Calculated properties

- ordered Ta1.75Nb0.25C (P3m1, no. 156), neutral interstitial Nb, 48-atom cell, chemical potentials of the pure elements: GAM (remark: doubtful: it includes the strain energy of another functional's geometry) energy of formation 8.95 eV
- Cr2NbMoN4 (P3m1, no. 156): DFT-r2SCAN cell length a 2.798 Å, unit cell dimension c 10.88 Å